At the r²SCAN level, V5Pt in Cmmm, no. 65 shows a cell length a of 4.329 Å, a lattice parameter b of 12.33 Å, a c-axis length of 3.024 Å, a theoretical density of 9.254 g/cm³ and an average distance from each atom to its closest neighbor of 2.520 Å.

According to GW (G0W0@r2SCAN), MoHgInF6 in P312, no. 149 (in the MoZnInF6 lattice) has a calculated band gap E_g of 2.20 eV.

According to PET-MAD-S 1.6 (machine-learned potential), La2RhAu in R3m, no. 160 has a bulk modulus K of 60 GPa.

At the AM05 level, LaAg2SnGe in I4mm, no. 107 shows a heat of formation of -0.48 eV atom⁻¹.